Simulation summary

* 2H-CuGaO₂ [P6₃/mmc]: GGA-PBE electron effective mass 0.45 electron masses
* monoclinic InCu₇O₄ [C2/m]: r²SCAN electron effective mass 0.19 electron masses
* cubic AlB₃P₄ [P4̄3m], +4.5% uniaxial deformation along [111]: PW91 electron effective mass 0.35 electron masses
* ZnB2I8 [P-3m1]: PBEsol+D3(BJ) (remark: doubtful) electron effective mass 0.23 electron masses